Computed values

At the r2SCAN+rVV10 shifted to the HSE06 gap level, Fe4Te3Se (space group P1) shows a calculated absorption onset relative to the band gap of 0.00 eV, a lowest photon energy with direct absorption coefficient α_dir ≥ 10 μm⁻¹ of 1.71 eV, an α_dir(589 nm) of 22 per μm and an ideal solar cell efficiency η (thickness L = 0.5 μm, direct absorption) of 32.0 %.

According to r2SCAN, ScZr2ZnO (space group P4/mmm) has an average net Bader charge per Sc atom of 1.31 e, an average net Bader charge per Zr atom of 0.93 e, an average net Bader charge per Zn atom of -1.58 e and an average net Bader charge per O atom of -1.61 e.

According to r2SCAN, ZnAg2Ba (space group R-3m, rhombohedral) has an atomic volume of 26.4 Å³ per atom.

At the r2SCAN level, Ga2Pd8Ge (space group C2/m, monoclinic) shows a reflectance at 450 nm of 50 %, a reflectance at 550 nm of 56 %, a reflectance at 633 nm of 59 % and a reflectance at 650 nm of 59 %.

At the r2SCAN level, Ru2BaO8 (space group C2/m, monoclinic) shows an average net Bader charge per Ba atom of 1.72 e, an average net Bader charge per Ru atom of 2.26 e and an average net Bader charge per O atom of -0.78 e.

According to r2SCAN+rVV10, TeSe (space group Pmmn, orthorhombic) has a reflectance at 450 nm of 36 %, a reflectance at 550 nm of 42 %, a reflectance at 633 nm of 41 % and a reflectance at 650 nm of 41 %.

According to r2SCAN, FrSbF6 (space group R-3, rhombohedral) has a d_NN(Sb–F) of 1.90 Å and a d_NN(Fr–F) of 3.19 Å.

At the r2SCAN level, Zr8Bi (space group I4/mmm) shows an average net Bader charge per Zr atom of 0.19 e and an average net Bader charge per Bi atom of -1.45 e.